DFT results

Formula & Symmetry & System & Method & Result \\
\hline
ordered SnS$_{0.25}$Se$_{1.75}$ & - & ultrathin sheet & SCAN+rVV10 & calculated largest eigenvalue gap in the neighborhood of the Fermi level 1.062 eV; calculated E$_{LUMO}$ − E$_{HOMO}$ 1.062 eV \\
barium molybdate(VI) & C2/c & $\mathrm{Ge_{Mo}}$ defect, 1 in 4 & r2SCAN & threshold energy for strong absorption (10 per micrometer) 4.692 eV; R(589 nm) 9.346 %; RI at 589 nm 1.871; k at 589 nm 0.116; RI at 193 nm 2.053; k at 193 nm 0.350 \\
Pb$_{2}$CdSSe$_{2}$ (110) surface & I4mm & 11.9 Å film & HSE06 & ionisation energy 4.77 eV \\
HfZrS$_{2}$Se$_{2}$ & Cm & - & HSE06+D3 & calculated min. direct gap 1.438 eV \\